With r2SCAN, we obtain for the (100) surface of SrZrO3 (space group Pnma) (5.8 Å film) (remark: doubtful: it includes the strain energy of another functional's geometry) a surface energy per unit area of 1.24 J/m².